Computed values

compound, case, theory, N↑ − N↓ summed over all Al atoms [electrons], N↑ − N↓ summed over all O atoms [electrons], N↑ − N↓ summed over all Ru atoms [electrons]
corundum (Al2O3), "Ru_Al, charge +2, spin 3/2, about C3 symmetry", r2SCAN on HSE06 geometries, 0.05, 0.95, 2.00